Calculated properties

The (110) face of hafnium tantalum tungsten silicide (HfTaW2Si2) [#42] (film thickness 8.7 Å) was studied in OFR2, where its density of states within about 0.2 eV of the Fermi energy equals 0.786 states/eV per atom.
A (10-10) film of BaSr2Au6 (about 7 Å thick ({11-20} on the underlying hexagonal axes), with Ag for the outermost Au) was studied in DFT (LDA), where its density of states within about 0.2 eV of the Fermi energy equals 0.336 states/eV per atom.
Within HSE12s, intermetallic RhPt8Pd2 (100) [#12] (film thickness 13.6 Å) is found to have a density of states within about 0.2 eV of the Fermi energy of 1.033 states/eV per atom.
Within r²SCAN+rVV10, intermetallic FePt3Ni4 (010) [#71] (film thickness 9.4 Å) is found to have a density of states within about 0.2 eV of the Fermi energy of 0.857 states/eV per atom and a largest atomic spin magnetic moment of 3.543 μB.
The (001) surface of TaVSi [Pnma] (11.8 Å film) was studied in DFT (LDA), where its density of states within about 0.2 eV of the Fermi energy equals 0.628 states/eV per atom.
The (101) surface of rutile WO2 [P42/mnm] (4.7 Å film) was studied in OFR2, where its density of states within about 0.2 eV of the Fermi energy equals 0.267 states/eV per atom.
Within DFT-r2SCAN, the (11-20) face of platinum nickel oxide (PtNiO2) [#166] (film thickness 8.5 Å) (remark: not the ground state) is found to have a density of states within about 0.2 eV of the Fermi energy of 0.391 states/eV per atom, a spin polarisation near the Fermi level of 78.86 % and a largest atomic spin magnetic moment of 1.345 μB.
Within optB88-vdW, intermetallic HfRuPdGa (100) [#119] (film thickness 6.3 Å) is found to have a density of states within about 0.2 eV of the Fermi energy of 0.757 states/eV per atom.
Within DFT-PBEsol, Ir8Co [I4/mmm] is found to have a density of states within about 0.2 eV of the Fermi energy of 0.999 states/eV per atom.
The (110) surface of V5Mo3 [P4/mmm] (6.4 Å film) was studied in HISS (remark: doubtful), where its density of states within about 0.2 eV of the Fermi energy equals 0.762 states/eV per atom.
Within DFT-PBEsol, the (11-20) surface of NiAgCu2 [R-3m] (5.2 Å film) is found to have a density of states within about 0.2 eV of the Fermi energy of 0.761 states/eV per atom, a spin polarisation near the Fermi level of -38.34 % and a largest atomic spin magnetic moment of 0.434 μB.
Within DFT-r2SCAN, intermetallic Zr2VFe3 (10-10) [#194] (film thickness 13.0 Å) (remark: doubtful) is found to have a density of states within about 0.2 eV of the Fermi energy of 0.958 states/eV per atom, a spin polarisation near the Fermi level of -12.10 % and a largest atomic spin magnetic moment of 2.760 μB.